Crystal	Symmetry	Case	Theory	Net moment [μB per atom]
VSn₄Te₁₀	P-3m1, #164	-3% axial strain in the [11-20] direction	HISS	0.14
Co₂Ag₂Ir₃	Cm, #8	-	DFT (r2SCAN)	0.81
VS₃	P-1, #2	[100]–[010] shear strain: +4.5%	BEEF-vdW	0.00
RuCo₅Cu₂	P-6m2, #187	[11-20]–[0001] shear strain: +1.12%	DFT (r2SCAN)	1.18